Simulation summary

According to r2SCAN with HSE06 band edges, substitutional lanthanum on the zinc site (La_Zn) in GaInZnO4 in No. 160 (under the most favourable growth conditions for the dopant, Δμ_La = -4.94 eV and Δμ_Zn = -0.21 eV relative to the elemental phases) (remark: not checked against measurements) has a formation energy at the VBM for charge state +1 of -1.26 eV and a midgap formation energy of 0.25 eV.
At the transition-state theory on HSE06-D3(BJ)//r2SCAN+rVV10 level, butanethiol adsorbed on OCH3-covered SiO2(101) in the α-cristobalite phase with an areal density of 4.9 OCH3/nm² (at a gas pressure of 10 Pa, in a 1.63 nm² simulation cell) (remark: not checked against measurements) shows a lg θ_eq for molecular adsorption at 250 °C, with no reactions considered of -8.9.